Simulation summary

HSE06 ΔSCF on r2SCAN geometries gives the metal atom (of those within 4 Å) whose 1s level changes most at an O vacancy (charge +2) in reduced-density amorphous InGaZnO₄ (ρ = 5.24 g cm⁻³) (remark: not checked against measurements; a learned potential made the glass; without the cell's charged background, about 0.2 eV higher per unit of positive charge; some sites aren't minima in HSE06; some sites include a lasting rearrangement of the glass) a core-level In 3d binding-energy shift (relative to its element's mean in the defect-free film, mean over 5 sites where that is In) of 0.73 eV, a core-level In 3d binding-energy shift (relative to its element's mean in the defect-free film, lowest of 5 sites where that is In) of 0.36 eV and a core-level In 3d binding-energy shift (relative to its element's mean in the defect-free film, highest of 5 sites where that is In) of 1.33 eV.